Computed values

formula, space group, method, splitting of the top two valence bands [eV]
BePbSi₂O₆, No. 15, DFT (r2SCAN), 0.00